Computed values

Calculations on PtSi3As2 (P1) with r2SCAN meta-GGA yield an electron–LO-phonon coupling constant αe of 0.051, a polaron binding energy for electrons of 1.9 meV, a polaron-renormalized electron effective mass of 0.23 m_0, a hole polaron coupling constant (Froehlich alpha) of 0.056, a hole polaron binding energy of 2.1 meV and a h⁺ polaron eff. mass of 0.30 m_0.
With r2SCAN meta-GGA, we obtain for InO (I4/mmm) (at 300 K) a third-order force as a percentage of the second-order force for classical thermal displacements of 18, a percent 4-phonon contribution to τ⁻¹ of heat-carrying phonons of 6 and a percentage of lattice thermal conductivity from wave-like tunnelling of 1.